Computed values

r²SCAN+rVV10, against HSE06's band edges run on AsS (arsenic(II) sulfide) in Pbcn, Li interstitial finished: donor ionisation energy (E_C − E_D) = 0.22 eV, acceptor energy level E_A measured from the top of the valence band = 1.17 eV, deepest defect energy level (above the VBM or below the CBM, whichever is closer) = 0.22 eV
r²SCAN+rVV10 run on IrNi2 (110) in Cmcm finished: WF = 4.81 eV
DFT-r2SCAN run on fresnoite-type V3K2O8 finished: min. optical phonon freq. (Γ point) = 44 cm⁻¹
r²SCAN+rVV10 run on ordered GeTe0.2Se0.8 in C2/m, treated as non-magnetic finished: E_form = -0.20 eV per atom
DFT-r2SCAN run on Ti4ZrSr5O15 (01-12) in R-3m (remark: may be polar) finished: surface formation energy = 1.90 J/m^2
G0W0 from r²SCAN (with r²SCAN's spin-orbit coupling added) run on KAsSe2 in Cc finished: computed lowest direct G₀W₀ quasiparticle gap including SOC = 2.87 eV, computed direct QP gap minus fundamental QP gap (G_0W_0, SOC included) = 0.11 eV
DFT-r2SCAN run on stannite Cu2CdGeSe4 in I-42m finished: r2SCAN high-frequency relative permittivity = 12.79
DFT-r2SCAN run on InBiO2 in P63/mmc finished: K_0 = 126 GPa